Compound & Space group & Case & Functional & Remark & Result \\
\hline
Cs4Cu2Cd5S8 & C2 & - & Boltzmann equation in the hybrid HSE06 & - & mean width of the phonons, as a share of their frequency, in HSE06 at 300 K 9.3 % \\
Co2ZnS4 & Fd-3m, no. 227 & (331) surface plane, spin-restricted & r²SCAN & - & surface energy 1.2 J/m² \\
InAs7Se12 & Pmc21, no. 26 & carriers: electrons & HSE06 with spin-orbit coupling where it matters, at 300 K & - & density-of-states mass of the electrons in HSE06 1.13 mₑ \\
MoZn3O4 & P42/mmc, no. 131 & temperature: 300 & r2SCAN+U & without scattering by spins & lattice thermal conductivity in its best direction at 300 K by the Boltzmann equation in r2SCAN+U 23.06 W/(m K); mean lattice thermal conductivity with one isotope of each element at 300 K by the Boltzmann equation in r2SCAN+U 23.86 W/(m K); lattice thermal conductivity along a at 300 K by the Boltzmann equation in r2SCAN+U 23.06 W/(m K); lattice thermal conductivity along b at 300 K by the Boltzmann equation in r2SCAN+U 23.06 W/(m K); lattice thermal conductivity along c at 300 K by the Boltzmann equation in r2SCAN+U 19.25 W/(m K) \\
Al3ScC3 & P63/mmc, no. 194 & - & HSE06 with spin-orbit coupling where it matters, at 300 K & - & density-of-states mass of the electrons in HSE06 1.04 mₑ \\
ScAsSe3 & Pnma & - & r2SCAN+rVV10 & - & density 4.78 g/cm³; energy above competing phases 25 meV/atom; cohesive energy 4.11 eV/atom \\
OsMo4Ta3Hf4 & R3m, no. 160 & - & r²SCAN & - & bulk modulus 200 GPa \\
Sn17Ge2 & P1 & - & HSE & - & calculated band gap 0.2 eV \\
AgCuZnSiTe4 & Pc & - & r2SCANh & - & calculated least direct gap 1.78 eV; density 5.72 g/cm³; energy above competing phases -6 meV/atom \\
Zn2Ca & P63/mmc, no. 194 & (10-12) surface plane & r²SCAN & - & surface energy 0.9 J/m² \\
CuScOSe & P4/nmm & - & r²SCAN & - & energy of formation -2.0 eV per atom \\
SnBeP2 & P-4m2, no. 115 & - & r²SCAN & - & density 3.93 g/cm³; energy above competing phases 18 meV/atom; cohesive energy 3.74 eV/atom \\
Al2Mg15N2 & P3m1, no. 156 & wavelength: 800, thickness: 10 & r2SCAN, for the best-conducting or the mean polarisation & above a zero of ε1 at 0.71 eV that is too damped to count & energy of the lowest plasmon for the best-conducting or the mean polarisation 10.16 eV \\
V2B2N2(BF4)F3 & P-6c2 & - & r2SCAN+U+rVV10 & the magnetic order is undecided & largest atomic moment 2.30 μB; magnetisation 0.00 T; lead of parallel spins over the best other order -90 meV per magnetic atom \\
Bi2AgPdTiNa & I212121, no. 24 & - & r²SCAN & - & density 8.42 g/cm³; energy above competing phases 106 meV/atom; cohesive energy 3.12 eV/atom \\
Nb2InO6 & P42/mnm, no. 136 & - & r²SCAN & - & energy of formation -2.5 eV per atom \\